DFT results

| Crystal | Symmetry | Theory | Remark | Result |
|---|---|---|---|---|
| Pt4Pd | R-3m | r2SCAN | - | density ρ 19.38 g/cm^3; avg. NN distance rNN 2.771 Å; lattice parameter along the a axis 2.772 Å; c lattice constant 34.25 Å; ⟨dNN⟩ (Pd site, 12-fold coordination) 2.771 Å |
| Al4BSb5 | R3m, no. 160 | r2SCAN | - | density ρ 4.426 g/cm^3; avg. NN distance rNN 2.555 Å; lattice parameter along the a axis 4.246 Å; c lattice constant 52.44 Å; first-shell ⟨d⟩ at the Sb site 2.605 Å |
| AgPd | Fd-3m, no. 227 | r2SCAN | - | density ρ 11.16 g/cm^3; avg. NN distance rNN 2.825 Å; lattice parameter along the a axis 7.990 Å; minimum distance from Pd to any other atom 2.825 Å |
| Ca3AlGa2Si2TaO14 | C2 | HSE06 | - | density ρ 4.408 g/cm^3; avg. NN distance rNN 1.806 Å; lattice parameter along the a axis 14.05 Å; b-axis lattice constant 8.088 Å; c lattice constant 4.957 Å; lattice parameter β (conventional cell) 90.44 deg |
| WNbS4 | P2/m, no. 10 | r2SCAN+D3(BJ) | - | density ρ 6.072 g/cm^3; avg. NN distance rNN 2.430 Å; average distance between Nb and its 6 nearest neighbours 2.462 Å; average distance between W and its 6 nearest neighbours 2.423 Å |
| SnBa2GeO6 | P21, no. 4 | r2SCAN | - | density ρ 5.253 g/cm^3; avg. NN distance rNN 1.995 Å; lattice parameter along the a axis 4.308 Å; b-axis lattice constant 13.62 Å; c lattice constant 6.058 Å; lattice parameter β (conventional cell) 90.34 deg |
| Nb4TiTaSi4 | P4/m, no. 83 | r2SCAN | - | density ρ 7.562 g/cm^3; avg. NN distance rNN 2.521 Å; lattice parameter along the a axis 6.686 Å; c lattice constant 3.501 Å; average distance between Ti and its 4 nearest neighbours 2.612 Å; average distance between Ta and its 4 nearest neighbours 2.654 Å |
| PbMgSeTe | R3m | PBEsol | - | density ρ 6.755 g/cm^3; avg. NN distance rNN 2.909 Å; lattice parameter along the a axis 4.214 Å; c lattice constant 21.00 Å; ⟨dNN⟩ (Mg site, 6-fold coordination) 2.882 Å |
| Be2Li2PAs | P-6m2, no. 187 | r2SCAN | - | density ρ 2.579 g/cm^3; avg. NN distance rNN 2.361 Å; lattice parameter along the a axis 3.691 Å; c lattice constant 7.521 Å; ⟨dNN⟩ (Li site, 12-fold coordination) 2.842 Å |
| Nb2TaMo3 | P4mm | PBEsol | - | density ρ 11.10 g/cm^3; avg. NN distance rNN 2.744 Å; lattice parameter along the a axis 3.187 Å; c lattice constant 9.639 Å; ⟨dNN⟩ (Nb site, 14-fold coordination) 2.957 Å |
| Ni2PrSiGe | Cmcm, no. 63 | PBEsol | not the ground state | density ρ 7.652 g/cm^3; avg. NN distance rNN 2.458 Å; lattice parameter along the a axis 5.741 Å; b-axis lattice constant 9.486 Å; c lattice constant 5.722 Å; ⟨dNN⟩ (Ni site, 4-fold coordination) 2.323 Å |
| Pt3PdCo4 | I4/mmm, no. 139 | r2SCAN | - | density ρ 14.43 g/cm^3; avg. NN distance rNN 2.655 Å; lattice parameter along the a axis 5.353 Å; c lattice constant 7.448 Å; average distance between Pt and its 12 nearest neighbours 2.662 Å; average distance between Pd and its 12 nearest neighbours 2.662 Å |
| SnIn2S5 | P1, no. 1 | HSE06 | - | density ρ 3.438 g/cm^3; avg. NN distance rNN 2.393 Å; lattice parameter along the a axis 6.391 Å; b-axis lattice constant 6.542 Å; c lattice constant 6.862 Å; first-shell ⟨d⟩ at the S site 2.467 Å |
| In2NiCo2 | R3m, no. 160 | r2SCAN | - | density ρ 9.071 g/cm^3; avg. NN distance rNN 2.584 Å; lattice parameter along the a axis 4.312 Å; c lattice constant 13.85 Å; ⟨dNN⟩ (In site, 14-fold coordination) 2.867 Å |
| ordered ScSb0.75As0.25 | Pm-3m, no. 221 | PBEsol | - | density ρ 5.496 g/cm^3; avg. NN distance rNN 2.861 Å; lattice parameter along the a axis 5.722 Å; average distance between Sb and its 6 nearest neighbours 2.861 Å; average distance between As and its 6 nearest neighbours 2.861 Å |
| Zn4MoTa | F-43m, no. 216 | r2SCAN | - | density ρ 10.59 g/cm^3; avg. NN distance rNN 2.599 Å; lattice parameter along the a axis 6.963 Å; ⟨dNN⟩ (Ta site, 16-fold coordination) 2.920 Å |